We ran HSE06 on substitutional Se on the Ga site (Se$_{Ga}$) in TlSe-type InGaTe$_{2}$ (substitution level 1/8) and found that its calculated energy gap between occupied and unoccupied states is 0.000 eV.